Computed values

3C-SiC (F-43m), As-on-Si substitution, charge state +1, free-carrier scattering neglected, defect concentration 1 × 10²⁰ cm⁻³ by HSE06 (partly with r2SCAN force constants) + T-matrix and Boltzmann transport (remark: the same calculation in r2SCAN missed its lab check on dopants that give free carriers; may not be converged in the phonon mesh) → lattice thermal conductivity at 300 K with defect scattering from the mass difference only 272 W m-1 K-1